## Pd$_{4}$Au$_{2}$Cu$_{5}$ intermetallic (C2/m, No. 12), (001) slab, 11.6 Å film
DFT (LDA) results
remark: doubtful: it includes the strain energy of another functional's geometry
γ$_{surf}$: 2.13 J/m2

## BaSnF6 (Fm-3m), (001) facet, 4.5 Å thick film
TASK results
computed E$_{g}$ (direct): 7.976 eV

## ZrMnZn3Cu (R3m)
DFT-HSE06 results
remark: doubtful: it includes the strain energy of another functional's geometry
ΔH$_{f}$: -0.08 eV/atom

## TiMo2Ga2 (P4/mbm), (100) surface, 13.3 Å film
DFT-HSE06 results
electronic density of states near the Fermi level (within about 0.2 eV): 0.472 states/eV per atom

## cesium gold copper selenide (Cs$_{2}$AuCuSe$_{2}$) (C2/m, No. 12), (010) slab, 8.1 Å film
DFT-PBEsol results
γ$_{surf}$: 0.30 J/m2

## molybdenum trioxide (MoO$_{3}$) (P1, No. 1), neutral vacancy on the oxygen sublattice (site 12 of 12), 32-atom cell, Mo-rich
AM05 results
remark: doubtful: it includes the strain energy of another functional's geometry
E$_{form}$: -0.25 eV

## niobium molybdenum nitride (NbMoN$_{2}$) (P6$_{3}$/mmc, No. 194)
DFT-HSE06 results
electronic density of states near the Fermi level (within about 0.4 eV): 0.208 states/eV per atom

## cubic dizirconium carbide (001), 4.7 Å film
DFT-r2SCAN results
average nearest-neighbor distance: 2.276 Å
vertical distance between the film's topmost and bottommost nuclei: 2.392 Å
shortest nearest-neighbor distance: 2.268 Å

## CoNiB2 (Pmc21)
DFT-r2SCAN results
compression modulus: 299 GPa

## Ti3Ta2NbGeSi2 (Amm2)
vdW-DF2 results
electronic density of states near the Fermi level (within about 0.4 eV): 0.825 states/eV per atom
Ti$_{3}$Nb$_{3}$GeSi$_{2}$–Ti$_{3}$Ta$_{3}$GeSi$_{2}$ mixing energy (P-62m endmembers as reference): -0.281 meV per atom

## low cristobalite (silica), (001) slab, 8.8 Å film
DFT-r2SCAN results
γ$_{surf}$: 2.22 J/m2
experimental value: SiO2 (phase not stated): mean surface energy = 0.287 J/m²

## Al$_{2}$Mg$_{2}$Se$_{3}$Te$_{2}$ (P-3m1, No. 164), free-standing 2D crystal, 2 layers
HISS results
computed E$_{g}$ (direct): 3.404 eV
direction-averaged hole mass m$_{h}$ (harmonic mean): 0.541 m₀